First-principles data

crystal; symmetry; theory; remark; formation energy [eV per atom]
tetragonal lithium strontium titanium oxide Li2SrTiO4; I-42m, #121; MACE-MPA-0 (machine-learned potential); -; -2.83
tetragonal calcium cadmium fluoride CaCdF4; I4_1/amd, #141; SevenNet-0 (machine-learned potential); -; -3.03
trigonal MoPt3Se2Te6; P3m1, #156; LDA; doubtful: it includes the strain energy of another functional's geometry; -0.10
monoclinic tungsten titanium zirconium sulfide WTiZr2S8; C2/m, #12; r²SCAN+D3(BJ)-ATM; -; -1.45
monoclinic Cd2Si2AsN3; C2, #5; PET-OMat-S (machine-learned potential); doubtful: it relaxed to a cell whose proportions differ from the given one's by over 8%; -0.36
tetragonal Mo2LaSi2C; P4/mmm, #123; r2SCAN; -; -0.53
triclinic copper niobate; P-1, #2; optPBE-vdW; not the ground state; -2.39
MgRh2CuB; P4/mmm; PBEsol; -; -0.34